HISS gives the Re interstitial (Re_i) in Si (silicon) (net spin 0 μB at charge +1 and 1 μB at charge 0) (remark: such values missed their lab check) a spectral width of the emission at T = 0 K (e⁻ capture, initial q = +1) of 0.06 eV and an emission FWHM at 0 K for hole capture in charge state 0 of 0.06 eV.
transition-state theory on rev-vdW-DF2//r2SCAN+rVV10 gives MoCl5 adsorbed on a full inhibitor layer of 1,3-diisopropylimidazol-2-ylidene (bound by IiPr + H* → C9H17N2*; 0.7 per nm²) on OH-terminated amorphous SiO2 (4.1 OH nm⁻²) (1.45 nm² cell, gas at 10 Pa) (remark: not checked against measurements; one patch of a glass that a learned potential made; the slab has a lower form; with estimated vibrations) a common logarithm of the fraction of sites occupied by the intact molecule at equilibrium at 400 °C, disregarding reactions of -0.4.